2H-moly disulfide, pair made of a Se atom occupying a S lattice site and a H interstitial (Se_{S}–H_{i}), 2H polytype, at the measured lattice, charge 0, C1 symmetry, local vibrational mode: the 2nd highest of 3, a bend or wag of H across its bond to S
functional: r2SCAN
vibrational frequency in the harmonic approximation: 635 1/cm
harmonic vibrational wavenumber after ³²S → ³⁴S substitution of one S atom 1.40 Å from the H of the defect: 634 1/cm

baddeleyite-type hafnium(IV) oxide, pair made of a F atom occupying an O lattice site and an In atom occupying a Hf lattice site (F_{O}–In_{Hf}), most stable geometry for each charge state
functional: HSE06
remark: the supercell may bias an open shell's anisotropy; not checked against measurements
algebraically smallest eigenvalue of Pij, the elastic dipole tensor, in the +1 charge state with EF at the valence-band edge (positive if the crystal expands): 2.9 eV
P2 (principal elastic dipole components ordered P1 ≤ P2 ≤ P3, positive = expansive), q = +1, EF = E_VBM: 5.4 eV
maximum principal elastic dipole, charge +1, EF − E_VBM = 0 (positive for expansion): 7.0 eV

P on W's site in amorphous W2C, mean over sites
functional: PBEsol on r²SCAN geometries
remark: not checked against measurements; a learned potential made the glass; some hops end in hardly any well; only 2 sites gave a value; sites were chosen for an easy hop of the host's atom
migration barrier into a neighboring W vacancy: 0.81 eV
difference in vacancy-mediated diffusion activation energy from W self-diffusion, taken as barrier difference less vacancy binding energy: 0.94 eV

amorphous In-Ga oxide (In:Ga = 1:2), O atom (bonded to 1 In and 2 Ga; 3.63 Å from the defect) at interstitial H (charge +1; as a hydroxyl; nearest metals Ga at 2.3 Å, Ga at 2.4 Å, In at 2.8 Å, Ga at 3.0 Å and Ga at 3.0 Å)
functional: r2SCAN
remark: such values missed their lab check; a learned potential made the glass
C_Q(¹⁷O): 3.99 MHz
quadrupolar asymmetry: 0.39

moly disilicide (MoSi2) (I4/mmm, #139), random distribution of Mo on the Si sublattice, defect site fraction 3.2/100 overall, 5% on Si sites, spin-polarized with FM initial guess
functional: PBEsol
remark: relaxed without spin
root-mean-square displacement of atoms from their ideal lattice positions: 0.09 Å
ε₁,max over all cells, relative to the perfect crystal at equal volume, ±2 points: 0.6 %

alpha-quartz germanium(IV) oxide (P3_121, #152), Al atom occupying a Ge lattice site (Al_{Ge}), charge 0, spin 1/2, about C1 symmetry, nucleus: Ge with 4 O at 1.72 to 1.75 Å, 3.97 Å from the atom with the most spin
functional: PBEsol on HSE06 geometries
remark: HSE06, which gave the structure, may spread the hole too far; the isotropic part lacks core polarization
a_iso(⁷³Ge): 5.74 MHz
⁷³Ge axial hyperfine parameter b (defined by A∥ = a + 2b): -0.05 MHz

substrate-free ZrO2 film 6 cation layers thick, cut parallel to the (001) plane of the monoclinic P21/c crystal, 2×1 cell, bare, doped with 2 N for O and 1 O vacancy per 54 Å² cell, dopants in the middle layers
functional: r²SCAN+rVV10
remark: not checked against measurements; the doped film is only metastable; the k-mesh can miss a band edge
ionisation energy on the higher-vacuum-level side: 7.73 eV
depth of the valence band maximum below the lower of the two surface vacuum levels: 7.58 eV
electron affinity referenced to the higher of the slab's two vacuum levels: 4.27 eV
E_vac − E_CBM on the side where the vacuum level is lower: 4.12 eV
calculated band gap Eg (counting any surface states): 3.47 eV

CH2CH2OH adsorbed on Ru(0001) precovered with 2,4-dimethylpentadienyl at 1.3 per nm², 1.59 nm² cell, dmpd: 2,4-dimethylpentadienyl
functional: RPBE//rev-vdW-DF2
remark: the same calculation in rev-vdW-DF2 missed its lab check on clean surfaces; the clean surface's cell may differ in width
adsorption energy difference from the bare surface (positive if weaker): 0.18 eV

amorphous oxide of In and Ga in the atomic ratio 3:1, O atom (neighbours Ga at 1.81 Å (which has 4 O), In at 2.19 Å (5 O), In at 2.37 Å (7 O); 2.48 Å from the defect) at an O vacancy holding two H (charge 0; as two H on metals; the missing O was bonded to 2 In and 2 Ga; nearest metals Ga at 1.8 Å, In at 2.3 Å, Ga at 2.5 Å, In at 2.6 Å and Ga at 3.5 Å)
functional: HSE06 ΔSCF on r²SCAN geometries
remark: not checked against measurements; a learned potential made the glass
core-electron binding energy shift ΔCEBE of O 1s from the O mean in the defect-free film: -0.60 eV

aqueous Ge(OH)-Si at a corner of a ten-atom cage cut from silicon and capped with H, as on a (111) face, with Si elsewhere, before any attack on the bond shown by the dash
functional: ωB97M-V/SMD//B3LYP-D4
WBI(Ge–Si_leaving): 0.97
IAO charge on the central Ge atom: 0.35 e
net atomic charge of the leaving Si from IAO population analysis: 0.27 e
HOMO energy level (E_HOMO): -9.034 eV
ε_LUMO (orbital may be diffuse): 0.162 eV

Si(001)-2×1 with all other surface sites capped by H, band of the Ge-H stretch of GeH bonded to three Si (one mode per cell) at the reacting site after the step H2O(g) → OH* + H* (at the two atoms of one dimer (bare Si and bare Ge)), slab model with a cell area of 2.4 nm²
functional: PBEsol
remark: not checked against measurements; the product may have lower forms
infrared band strength per cell for out-of-plane polarisation: 19 km/mol

Rh(acac)3* on Rh(211) with 11.2 B* per nm², 1.78 nm² cell, acac: acetylacetonate
functional: rev-vdW-DF2
remark: this method missed its lab check on clean surfaces; the surface itself rearranges; the clean surface was searched harder than the layer
adsorption energy difference from the bare surface (positive if weaker): 0.19 eV

amorphous In-Ga-Zn oxide (In:Ga:Zn = 3:2:1), 12 Zn atoms, defect-free, quenched sample 5
functional: LAK on r²SCAN geometries
remark: such values missed their lab check; a learned potential made the glass
overall mean magnitude of the ⁶⁷Zn NMR quadrupolar coupling C_Q: 20.5 MHz
site-averaged magnitude of the ⁶⁷Zn NMR quadrupolar coupling C_Q (6 sites with 4 O in the first coordination shell): 22.7 MHz
site-averaged magnitude of the ⁶⁷Zn NMR quadrupolar coupling C_Q (5 sites with 5 O in the first coordination shell): 17.8 MHz

the reaction ZrCp2Cl2* + AlH3* → ZrCp2Cl* + AlH3Cl* on Al-terminated D023-ZrAl3(110)
functional: harmonic transition-state theory on optB88-vdW//rev-vdW-DF2
remark: the same calculation in rev-vdW-DF2 missed its lab check on barriers
log10 of the forward rate constant in s⁻¹ at 200 °C, per site at unit coverages: 5.2
log10 of the forward rate constant in s⁻¹ at 300 °C, per site at unit coverages: 6.3
log10 of the forward rate constant in s⁻¹ at 400 °C, per site at unit coverages: 7.1
log10 of the site-normalized backward rate constant in s⁻¹ at unit coverages, 300 °C: 5.3

H/Ge(111) at a coverage of one H on every top-layer Ge atom, etch step (*Ge)3Ge(OH) + H2O(g) + NH3(g) → (*Ge)2Ge(OH)2 + *GeH + NH3(g) (H2O breaking the Ge-Ge back bond, with NH3 as the proton's relay), lateral cell size: 1.25 nm²
functional: HSE06-D3(BJ)//r²SCAN+rVV10
remark: its k-points omit Γ, so the gap may be too wide
calculated band gap of the thin slab before the reaction step, including surface states: 1.82 eV
pre-reaction highest occupied energy level of the slab with respect to vacuum: -4.94 eV
lowest unoccupied level of the slab relative to the vacuum level before reaction: -3.12 eV
calculated HOMO–LUMO gap of the thin slab at the transition state, including surface states: 1.77 eV
calculated thin-slab E_gap incl. surface states after reaction and desorption of any volatile product: 1.88 eV
highest occupied energy level of the slab relative to vacuum after the reaction step and removal of any gaseous product: -5.04 eV

uncovered (111) face of palladium, Ga atom (in CH3Ga; bonded to C, and to 3 Pd of the surface) of reacted GaMe3 (split into CH3Ga (on Pd) and 2 × CH3 (on Pd)), 0.95 nm⁻² coverage
functional: r²SCAN+rVV10
remark: other products may be lower
d(Ga–C): 1.95 Å
shortest adsorbate–surface Ga–Pd distance: 2.40 Å
largest Ga(adsorbate)–Pd(surface) bond distance: 2.44 Å
perpendicular height above the outermost heavy atom of the adsorbate-free substrate: 1.8 Å

OsAl (Pm-3m, #221), vanadium atom occupying an Al lattice site, rich limits from the elemental reference phases or the onset of spontaneous vacancy formation, neglecting secondary compound phases
functional: PBEsol on r²SCAN geometries
remark: not checked against measurements
heat of solution of bulk vanadium at the Os-rich limit: -1.06 eV
heat of solution of bulk vanadium at the Al-rich limit: -0.35 eV

amorphous InGaZnO_x (In/Ga/Zn molar ratio 1/3/2), O atom (bonded to 1 Ga and 3 Zn; 2.90 Å from the defect) at an O vacancy holding one H (charge +1; as H on metal; the missing O was bonded to 2 Ga and 2 Zn; nearest metals Zn at 1.7 Å, Ga at 1.9 Å, Ga at 2.3 Å, Zn at 2.4 Å and Ga at 3.4 Å)
functional: LAK on r²SCAN geometries
remark: such values missed their lab check; a learned potential made the glass
C_Q(¹⁷O): 2.80 MHz

zircon-type hafnium(IV) silicate, Y atom occupying a Hf lattice site (Y_{Hf}), charge 0, spin 1/2, about C1 symmetry, nucleus: Si with 4 O at 1.60 to 1.66 Å, 1.66 Å from the atom with the most spin
functional: HSE06
remark: the defect's images may have set the spin's place
site spin magnetisation (Voronoi-cell integration): -0.008 electrons
s-orbital spin population in the atom's PAW sphere: -0.003 electrons
integrated p spin density inside the atomic PAW sphere: -0.007 electrons

wurtzite AlN (P63mc), Li on Al's site next to S on N's site, charge +2, spin 3/2, about C3v symmetry, nucleus: N with 3 Al at 1.90 to 1.94 Å and 1 Li at 2.05 Å, with the most spin, mean of 3 alike
functional: r²SCAN on HSE06 geometries
remark: the ground state is unsure; in a test radical the isotropic part was over 25% off the all-electron value
isotropic hyperfine parameter A_iso of ¹⁴N: 14.4 MHz
¹⁴N anisotropic hyperfine constant b (A∥ = a + 2b): 11.5 MHz

gaseous HfCl3(OCH2CF3), name: trichloro(2,2,2-trifluoroethoxo)hafnium
functional: binary-encounter-Bethe (BEB) theory on G0W0 levels//ωB97X-D3(BJ)
remark: not checked against measurements
total ionization cross section at an incident electron energy of 100 eV: 21.9 Å²
total ionization cross section at an incident electron energy of 200 eV: 18.2 Å²
total ionization cross section at an incident electron energy of 500 eV: 11.1 Å²
total ionization cross section at an incident electron energy of 1000 eV: 6.83 Å²

clean InAs(110) surface, surface In atom (bonded to 3 As, and to N of the adsorbate; 0.2 Å below the adsorbate-free surface's top heavy atom) beside the adsorbed product of the step SiMe3(NMe2) → SiMe3* + NMe2*, 0.64 nm⁻² coverage
functional: PBEsol ΔSCF on r²SCAN+rVV10 geometries
remark: its lab check passed, but had no case like this; the product may have lower forms
XPS chemical shift of In 3d5/2 from the substrate component: -0.32 eV

Ge vacancy near the SiO2/Si0.75Ge0.25(110) interface (Si0.75Ge0.25 strained to Si), at a depth of 6.5 Å in the Si0.75Ge0.25 from interface 2, with 1 Ge + 3 Si as nearest neighbors
functional: HISS
remark: one site in one model; includes a wider rearrangement of the stack; the same calculation in HSE06 missed its lab check
defect effective U parameter centered on charge state -1: 0.42 eV

CCHCC adsorbed on Al/Cu-terminated θ-CuAl2(101)
functional: rev-vdW-DF2
net QTAIM charge on the adsorbate: -3.95 e
adsorbate-induced work function change, one adsorbate per 1.41 nm²: -0.09 eV
largest harmonic frequency of the adsorbed species: 2987 1/cm

As2Se3 glass, reaction As-Se + HCl → As-Cl + H-Se of one molecule with one As-Se bond, at one 2.43 Å bond selected for low transition-state and product energies, attacked As coordinated by 3 Se, leaving Se by 2 As, As–Se–As angle 88°
functional: transition-state theory on r²SCAN+rVV10
remark: not checked against measurements; a learned potential made the glass; the highest of 2 saddles; a higher saddle may lie on the way; no tunnelling or back reaction
log₁₀ A (pre-exponential factor A in s⁻¹, with zero-point correction, 900 °C): 12.9

an O vacancy with added NH near the interface of amorphous Al2O3 on amorphous SiO2, 1.2 Å into the amorphous Al2O3 from interface 1
functional: r2SCAN
remark: one site in one model; a nearby site is lower; a lower state of another sort isn't counted; includes a wider rearrangement of the stack; a lower structure may be missing; not checked against measurements
NH binding energy referenced to the isolated radical (Fermi level at the center of the amorphous Al2O3 bandgap, positive if favorable): 5.69 eV

amorphous InGaZnO_x (In/Ga/Zn molar ratio 2/3/1), O atom (bonded to 3 Ga at 1.86 to 1.89 Å), undefected host, quenched structure no. 3
functional: r²SCAN with semicore states
remark: such values missed their lab check; a learned potential made the glass
C_Q(¹⁷O): 5.20 MHz

β-trisilicon tetranitride, Ta atom occupying a Si lattice site (Ta_{Si}), charge -1, atom: N with 2 Si at 1.68 to 1.70 Å and 1 Ta at 1.99 Å, 2.0 Å from the defect
functional: PBEsol ΔSCF on r²SCAN geometries
remark: such values missed their lab check; the ground state's spin is unsure
N 1s core-level shift relative to the same site in the perfect crystal: -1.03 eV
ΔEB(N 1s) relative to the perfect-crystal N site average: -1.32 eV

amorphous In-Zn oxide (In:Zn = 1:5), Zn atom (bonded to 4 O at 1.93 to 2.05 Å), defect-free, quenched sample 3
functional: LAK on r²SCAN geometries
remark: such values missed their lab check; a learned potential made the glass
C_Q(⁶⁷Zn): -26.6 MHz

(101) face of α-cristobalite (SiO2) bearing 4.9 single silanols (≡Si–OH) per square nanometre, reaction O-SnCl3* + H2O → O-SnCl2(OH)* + HCl (co-reactant's ligand exchange; following O-H* + SnCl4 → O-SnCl3* + HCl; the grafted Sn is bonded to one O of the surface), computational cell spanning 1.63 nm^2
functional: transition-state theory on HSE06-D3(BJ)//r²SCAN+rVV10
remark: r2SCAN+rVV10 missed its lab check on barriers; the products lie above the transition state
log10 of the gas-surface reaction rate per available site (s⁻¹) at a reactant partial pressure of 1 Torr and 200 °C: 2.2
log10 of the gas-surface reaction rate per available site (s⁻¹) at a reactant partial pressure of 1 Torr and 300 °C: 2.1
log10 of the gas-surface reaction rate per available site (s⁻¹) at a reactant partial pressure of 1 Torr and 400 °C: 2.0
log10 of the rate constant (s⁻¹) for reaction from the adsorbed state at 100 °C: 0.4
log10 of the rate constant (s⁻¹) for reaction from the adsorbed state at 200 °C: 2.9
log10 of the rate constant (s⁻¹) for reaction from the adsorbed state at 300 °C: 4.6

single Ge adatom on clean α-Al2O3(0001)
functional: transition-state theory on rev-vdW-DF2 with r²SCAN+rVV10's prefactor
remark: the same calculation in r2SCAN+rVV10 missed its lab check on barriers
hopping rate per path in the easiest direction at 25 °C: 1.7e+06 s⁻¹
hopping rate per path in the easiest direction at 100 °C: 2.8e+07 s⁻¹
hopping rate per path in the easiest direction at 250 °C: 7e+08 s⁻¹
hopping rate per path in the easiest direction at 400 °C: 4.2e+09 s⁻¹

H-transfer step from adsorbed AlH3 to the Pt(111) surface, AlH3* → AlH2* + H*
functional: optB88-vdW//rev-vdW-DF2
remark: this method puts whole depositions too far uphill; a bond is so stretched that an adsorbate may be little more than its pieces
ΔrE for separately adsorbed species: -0.30 eV